Computed values

Task: estimate the r2SCAN result for monoclinic Sr4Zn2SbAsBi2 [Cm] (remark: doubtful: the cell and its end members may not have kept one structure).
Answer: energy of mixing ΔE_mix (reference states: Sr2ZnAsBi and Sr2ZnSbBi, both in space group Cmc21) 5.120 meV/atom